Computed values

Q: What does r2SCAN give for aluminum monoxycarbide (space group P-4m2) (remark: doubtful)?
A: The κ_L,c(300 K) is 39.16 W/m-K.